Computed values

At the MACE-MPA-0 (machine-learned potential) level, a neutral Bi vacancy (4-fold site) in Bi2OS2 (space group Cmc21) (30-atom cell, from the pure elements) (remark: doubtful: it relaxed to a cell whose proportions differ from the given one's by over 8%) shows a formation energy of 2.37 eV.

According to r²SCAN-L, a neutral Nb interstitial in Nb10Si7 (space group P-31m) (34-atom cell, Nb-rich) (remark: doubtful: it includes the strain energy of another functional's geometry) has a formation energy of 3.10 eV.

According to r²SCAN+rVV10, a neutral O vacancy (3-fold site) in LuAlO3 (space group Imma) (40-atom cell, from the pure elements) has a formation energy of 7.26 eV.

According to DFT (PBEsol), a neutral vacancy on the Fr sublattice in FrAsH (space group C2/m) (36-site supercell, all Δμ = 0 relative to the elemental phases) has a formation energy of 1.39 eV.